- Ni3Cu (I4/mmm): r2SCAN ΔE$_f$ 0.0 eV atom⁻¹
- AuZnGa (F$\bar{4}$3m, #216): r2SCAN ρ$_{calc}$ 10.02 g/cm3, formation energy ΔE$_{cp}$ relative to the most competing phases -1 meV atom⁻¹, E$_{coh}$ 2.79 eV atom⁻¹, density of states at the Fermi energy 0.32 per eV per atom
- KBi(CO$_3$)$_2$ (C2/c, #15): HSE06 ΔE$_f$ -1.5 eV atom⁻¹
- Y4Ga2O (P21/m): r2SCAN (remark: the magnetic order is undecided) maximum local magnetic moment 0.06 μ_B, spontaneous magnetization 0.02 T, magnitude of the spin polarisation of the Fermi-level density of states 24 %
- Sr12Al14O33 (P1): r2SCAN atomic volume 16 Å³ per atom
- FeIrAl$_2$ (P4/mmm, #123): r2SCAN net magnetic moment μ 0.0 Bohr magnetons per atom
- LaNi4Si (Cmmm), (010) surface, no spin: r2SCAN γ$_{surf}$ 1.7 J m-2
- Ba$_4$As$_3$(100) (I$\bar{4}$3d, #220): r2SCAN+rVV10 γ$_{surf}$ 0.5 J m-2